First-principles data

MoOs6 (P63/m); r2SCAN; density 20.64 g/cm³; energy above competing phases 21 meV/atom; cohesive energy 7.79 eV/atom; states at Fermi level 0.71 per eV per atom
(100) CsRbLuGaO4 surface (I-4, tetragonal); r2SCAN; surface energy 0.77 J/m2
CaB2C16 (Cm, monoclinic), nonmagnetic calculation; r2SCAN; density 1.93 g/cm³; cohesive energy 7.24 eV/atom
magnesium zinc arsenide (MgZn2As2) (P42/nmc, tetragonal); r2SCAN; bulk modulus 62 GPa
uranium tungsten carbide (UW4C4) (I4/m, tetragonal); r2SCAN (remark: the magnetic order is undecided); net moment 0.18 μB/atom
Ca5Sm2Rh intermetallic (R-3m, rhombohedral); PBEsol (remark: 4f moments left out); net moment 0.00 μB/atom
indium selenide (InSe) (R3m, rhombohedral); HSE06+D3; net moment 0.00 μB/atom
copper indium chromium oxide (Cu3In2CrO6) (P63/mcm, hexagonal); r²SCAN+U; bulk modulus 149 GPa
calcium gallium oxide (Ca3Ga4O9) (Cmm2, orthorhombic); r²SCAN, quasi-harmonic to first order; mean linear thermal expansion at 300 K by r2SCAN 7.2 10⁻⁶/K; mean linear thermal expansion from 300 to 1000 K by r2SCAN 8.6 10⁻⁶/K; mean Grüneisen parameter at 300 K by r2SCAN 0.92; thermal pressure coefficient at 300 K by r2SCAN 2.19 MPa/K
β-GaAlO3, temperature: 300, grain: 20; r2SCAN; lattice thermal conductivity along c at 300 K by the Boltzmann equation in r2SCAN 22.99 W/(m K)
ilmenite-type NiMnO3 (R-3); r²SCAN+U; energy above competing phases -43 meV/atom
Rh3Zn2Al (Cmmm); phonons alone in r²SCAN, at 300 K; mean free path of electrons at 300 K in r2SCAN, with any correction for spin-orbit coupling 25.8 nm; phonon-limited resistivity at 300 K in r2SCAN, with any correction for spin-orbit coupling 4.13 μΩ cm
silver palladium chromium oxide (AgPdCrO4) (P4122, tetragonal); r²SCAN+U; largest atomic moment 2.42 μB; magnetisation 0.00 T; lead of parallel spins over the best other order -3 meV per magnetic atom
potassium technetium oxide (K3Tc4O12) (P4/mmm, tetragonal); r²SCAN+rVV10; energy of formation -1.78 eV/atom
Na2VTe2 (R-3m); HSE06+D3 (remark: the magnetic order is undecided); net moment 0.60 μB/atom
Al3SnGeSb3 (R3m, rhombohedral), temperature: 300; Boltzmann equation in r²SCAN+rVV10; mean lattice thermal conductivity in r2SCAN with dispersion forces at 300 K 34.9 W/(m K); lattice thermal conductivity in its worst direction at 300 K by the Boltzmann equation in r2SCAN 25.67 W/(m K); ratio of the best direction's lattice thermal conductivity to the worst's at 300 K by the Boltzmann equation in r2SCAN 1.54; mean width of the phonons, as a share of their frequency, at 300 K by the Boltzmann equation in r2SCAN 0.31 %; share of the lattice thermal conductivity that is tunnelling between modes at 300 K by the Boltzmann equation in r2SCAN 0.67 %